Computed values

Formula, Space group, Functional, Remark, E_f [eV/atom]
LaPdAs, I41md, r²SCAN+rVV10, -, -1.4
Tl2Ga2S3Se, Cm, vdW-DF-C09, doubtful: it includes the strain energy of another functional's geometry, -0.7
SrSn2S3, P-3m1, GGA-PBEsol, -, -1.0
ordered Hg0.4Zn0.6S, R3m, PET-MAD-S 1.6 (machine-learned potential), -, -0.7
Ru3Al5, Amm2, HSE, -, -0.5
Ru2SiP, P4/mmm, GGA-PBEsol, -, -0.5
BaGaN, P4/nmm, MACE-MPA-0 (machine-learned potential), -, -0.5
IrPd2Al4, Cmmm, r²SCAN, -, -0.8
Sc4Te3SeS3, C2, r²SCAN+SOC, -, -1.7
PdSb2, Pnnm, optB88-vdW, -, -0.3
SrCuIn3, I4mm, r²SCAN+SOC, -, -0.4
InGaNAs, Pmn21, PET-OMat-S (machine-learned potential), -, -0.1
NiCo2Cd3, P4/mmm, GGA-PBEsol, -, 0.3
Nb2FeMn, Fm-3m, RPA@PBEsol, doubtful: it includes the strain energy of another functional's geometry, -0.1
MgZr2Si, P4/mmm, r²SCAN, -, -0.3
Cd2Ge2P3Sb, C2, r²SCAN+rVV10, -, -0.1